{"compound": "RbFeO₆I", "space_group": "P312, #149", "method": "r2SCAN", "mean atomic volume [A^3/atom]": 15.5}